DFT results

We ran DFT (r2SCAN) on a lead atom occupying an yttrium lattice site (Pb_Y) in rhombohedral FOY (R-3m) and found that its minimum Pb–O interatomic distance in charge state +1 is 2.10 angstrom, its off-centre displacement of the Pb atom at charge +1 is 0.10 angstrom, its minimum Pb–O interatomic distance in charge state 0 is 2.26 angstrom and its off-centre displacement of the Pb atom at charge 0 is 0.08 angstrom.